First-principles data

[DFT (r2SCAN)] V interstitial in a-Ir45Ta55, relaxed from the largest voids, mean over sites (remark: a learned potential made the glass): atoms-in-molecules (AIM) charge on V in its relaxed site = 0.71 e, Bader atomic volume of V in the relaxed resting position = 10.9 Å³, local magnetic moment of V in the relaxed position = 0.2 μ_B, equilibrium distance between V and the closest atom = 2.41 Å